[RPBE] supported Fe_6 cluster on bare TiN(100), lowest total energy among the structures sampled, no cluster-surface reaction (remark: the same calculation in r2SCAN+rVV10 missed its lab check): binding energy per atom against isolated adatoms (positive if bound) = 1.15 eV, energy to detach one atom as an isolated adatom = 1.33 eV, energy per atom relative to the bulk metal = 1.27 eV, binding energy per atom against free atoms (positive if bound) = 3.00 eV, energy to split into adsorbed clusters of 4 and 2 atoms = 2.03 eV, energy to split into adsorbed clusters of 3 and 3 atoms = 2.62 eV